Task: estimate the r²SCAN result for the (101) surface of MnTc3O8 (C222).
Answer: work function 4.87 eV

Task: estimate the r²SCAN result for the (0001) surface of Nb4V3Mn11 (P-3m1).
Answer: work function 3.43 eV